formula & theory & formation enthalpy [eV atom⁻¹] \\
\hline
lanarkite-type Pb$_2$O(SeO$_4$) & r2SCAN & -1.12 \\